First-principles data

compound & space group & functional & ρλ figure of merit along the worst transport axis [×10⁻¹⁶ Ω m²] \\
\hline
Mg2NbIr2 & Cmmm & r2SCAN & 12.4 \\
Hf5Ga2Sb & I4/mcm & r2SCAN & 23.8 \\
Co2Al5 & P6_3/mmc & r2SCAN & 67.8 \\
HfAg2Zn3 & P4/mmm & r2SCAN & 23.3 \\
stage-1 caesium graphite & - & r2SCAN & 391 \\
Zr4AgZn5 & P4/mmm & r2SCAN & 72.0 \\
Sc2Rh12Si7 & P-3 & r2SCAN & 34.9 \\
MnCuAl2 & P4/mmm & r2SCAN & 14.8 \\
Ba3Au3O & C2/m & r2SCAN & 54.6 \\
Cu8As2P & Immm & r2SCAN & 21.0 \\
Ti2SbP & R3m & r2SCAN & 113 \\
Ca2Au2Hg3 & Cmmm & r2SCAN & 20.6 \\